Compound & Space group & System & Functional & Remark & Result \\
\hline
tetragonal Cu3AsS4 & - & - & TASK & - & density of states within about 0.4 eV of the Fermi energy 0.137 states/eV per atom \\
(100)-oriented TiMnSb surface & P4/nmm & t_film = 10.2 Å & BLYP & doubtful: it includes the strain energy of another functional's geometry & E_surf 1.00 J/m2 \\
CaSbO4 & P-1 & fluorine dopant on an oxygen site (FO) (site 2 of 4), 1 in every 16 substituted & PBEsol+D3 & doubtful & calculated largest eigenvalue gap in the neighborhood of the Fermi level 1.260 eV \\
Sr2Pd4Ge3Si & P-4m2 & Au substituting for Pd (site 3 of 3), 1 in 16 & r2SCAN+SOC & doubtful: it includes the strain energy of another functional's geometry & energy of substitution 0.41 eV \\